Calculated properties

Cl-terminated Si(001)-2×1 (except at the reaction site), reaction GeH3Cl(g) → GeH3* + Cl* (dissociative adsorption) at the two atoms of one dimer (bare Si and bare Si), 2.36 nm² surface cell / r2SCAN+rVV10 / TS bond length of the new Ge-Si bond: 3.15 Å / TS bond length of the new Cl-Si bond: 2.21 Å / TS bond length of the scissile Ge-Cl bond: 2.45 Å